Computed values

- Na2In3Ge [P3m1, no. 156], start: r²SCAN: G0W0@r²SCAN inelastic lifetime τ of 2 eV electrons in the G0W0 approximation 13.3 fs, mean free path for inelastic scattering of 2 eV electrons at the G0W0 level 8.3 nm, hot-hole lifetime at 2 eV (G0W0) 3.5 fs, hole λ_inel (2 eV, G₀W₀) 2.2 nm, mean free path for inelastic scattering of 5 eV electrons at the G0W0 level 1.7 nm
- Ti3AlC4 [Pm-3m, no. 221]: G0W0@r²SCAN inelastic lifetime τ of 2 eV electrons in the G0W0 approximation 20.5 fs, mean free path for inelastic scattering of 2 eV electrons at the G0W0 level 11.6 nm, mean free path for inelastic scattering of 5 eV electrons at the G0W0 level 1.5 nm, hot-hole lifetime at 2 eV (G0W0) 5.2 fs, hole λ_inel (2 eV, G₀W₀) 1.9 nm
- LiMgAg3 [P21/m, no. 11]: G0W0@r²SCAN inelastic lifetime τ of 2 eV electrons in the G0W0 approximation 7.6 fs, mean free path for inelastic scattering of 2 eV electrons at the G0W0 level 8.1 nm, mean free path for inelastic scattering of 5 eV electrons at the G0W0 level 1.95 nm, hot-hole lifetime at 2 eV (G0W0) 8.4 fs, hole λ_inel (2 eV, G₀W₀) 7.5 nm
- CaAg4Al8 [I4/mmm]: G0W0@r²SCAN inelastic lifetime τ of 2 eV electrons in the G0W0 approximation 13.2 fs, mean free path for inelastic scattering of 2 eV electrons at the G0W0 level 9.3 nm, mean free path for inelastic scattering of 5 eV electrons at the G0W0 level 1.3 nm, hot-hole lifetime at 2 eV (G0W0) 14.5 fs, hole λ_inel (2 eV, G₀W₀) 9.2 nm